Calculated properties

rVV10 predicts that Hf2PtSe3Te3 [No. 8] has a formation energy from the elements of -0.8 eV per atom.
MACE-MPA-0 (machine-learned potential) predicts that BeHgZnTe3 [Imm2] has a formation energy from the elements of -0.3 eV per atom.
hybrid DFT (HSE06) gives BaCu2SiSe2Te2 [No. 5] a formation energy from the elements of -0.8 eV per atom.
PET-OMAD-S (machine-learned potential) gives ordered In0.2Ga0.8P0.8Sb0.2 [No. 8] a formation energy from the elements of -0.3 eV per atom.
BEEF-vdW gives ordered SnS0.5Se0.5Te [No. 156] (remark: doubtful: it relaxed to a cell whose proportions differ from the given one's by over 8%) a formation energy from the elements of -0.2 eV per atom.
N12 predicts that CdHg6Se5Te2 [No. 160] has a formation energy from the elements of -0.2 eV per atom.
r2SCAN+rVV10 gives ordered PbSnSe0.5S0.5Te [No. 6] a formation energy from the elements of -0.5 eV per atom.
PET-MAD-S 1.6 (machine-learned potential) gives Ca2La2Ir3RuSn4 [Fmm2] a formation energy from the elements of -0.6 eV per atom.
DFT-PBEsol predicts that LaInO3 (lanthanum indium oxide) [No. 167] has a formation energy from the elements of -2.5 eV per atom.
DFT-PBEsol gives ordered Mg0.8Hg0.2S [No. 160] a formation energy from the elements of -1.2 eV per atom.
DFT-PBEsol gives Hf4N3 [No. 139] a formation energy from the elements of -1.6 eV per atom.
DFT (LDA) predicts that NaTlSe2 [No. 160] has a formation energy from the elements of -0.5 eV per atom.